DFT results

Ta4Nb4Rh (I4/mmm) by DFT-r2SCAN -> Ta–Rh nearest-neighbor distance 2.80 Å, Ta–Nb nearest-neighbor distance 2.82 Å